Simulation summary

| compound | symmetry | functional | remark | result |
|---|---|---|---|---|
| V₄SrO₉ | P4/n, tetragonal | r²SCAN+U | the magnetic order is undecided | highest magnetic moment on any atom 0.70 Bohr magnetons; μ_0M 0.00 T; magnetic energy difference ΔE = E_other − E_FM (lowest-energy other order) -3 meV per magnetic atom |
| SnFeNi₂ | Fm-3m, cubic | r²SCAN | - | highest magnetic moment on any atom 3.13 Bohr magnetons; μ_0M 0.00 T; unsigned degree of spin polarisation at E_F 0.00 %; magnetic energy difference ΔE = E_other − E_FM (lowest-energy other order) -6 meV per magnetic atom |
| MnLiSb | P4/nmm, tetragonal | r²SCAN+rVV10 | - | highest magnetic moment on any atom 4.00 Bohr magnetons; μ_0M 0.00 T; magnetic energy difference ΔE = E_other − E_FM (lowest-energy other order) -318 meV per magnetic atom |
| MnVB₂ | Amm2, orthorhombic | r²SCAN | - | highest magnetic moment on any atom 2.40 Bohr magnetons; μ_0M 0.70 T; unsigned degree of spin polarisation at E_F 25 %; magnetic energy difference ΔE = E_other − E_FM (lowest-energy other order) 4 meV per magnetic atom |
| Ti₂Mn₂Ba₄O₁₁ | P4₂/mmc, tetragonal | r²SCAN | the magnetic order is undecided | highest magnetic moment on any atom 3.27 Bohr magnetons; μ_0M 0.00 T; magnetic energy difference ΔE = E_other − E_FM (lowest-energy other order) -9 meV per magnetic atom |
| TaMg₄N₄ | C2/m, monoclinic | r²SCAN | the magnetic order is undecided | highest magnetic moment on any atom 0.14 Bohr magnetons; μ_0M 0.03 T; unsigned degree of spin polarisation at E_F 20 %; magnetic energy difference ΔE = E_other − E_FM (lowest-energy other order) 3 meV per magnetic atom |
| BiGeRuO7 | Cmc21 | r²SCAN+rVV10 | - | highest magnetic moment on any atom 0.35 Bohr magnetons; μ_0M 0.00 T; magnetic energy difference ΔE = E_other − E_FM (lowest-energy other order) -4 meV per magnetic atom |
| MgMn₅CrP₆O₂₄ | P1, triclinic | r²SCAN+U | - | highest magnetic moment on any atom 4.24 Bohr magnetons; μ_0M 0.03 T; magnetic energy difference ΔE = E_other − E_FM (lowest-energy other order) -5 meV per magnetic atom |
| Zn₂MnNb₃C | Fd-3m, cubic | PBEsol | - | highest magnetic moment on any atom 2.65 Bohr magnetons; μ_0M 0.27 T; unsigned degree of spin polarisation at E_F 24 %; magnetic energy difference ΔE = E_other − E_FM (lowest-energy other order) 41 meV per magnetic atom |
| BaCoPtO4 | Pmc21 | r²SCAN+U | - | highest magnetic moment on any atom 2.62 Bohr magnetons; μ_0M 0.00 T; magnetic energy difference ΔE = E_other − E_FM (lowest-energy other order) -3 meV per magnetic atom |
| CuSc2O3(TeO3) | Pbca | r²SCAN+rVV10 | - | highest magnetic moment on any atom 0.63 Bohr magnetons; μ_0M 0.00 T; magnetic energy difference ΔE = E_other − E_FM (lowest-energy other order) -7 meV per magnetic atom |
| Co₄Cu₃O₇ | P3m1, trigonal | r²SCAN+U | - | highest magnetic moment on any atom 2.31 Bohr magnetons; μ_0M 0.00 T; magnetic energy difference ΔE = E_other − E_FM (lowest-energy other order) -128 meV per magnetic atom |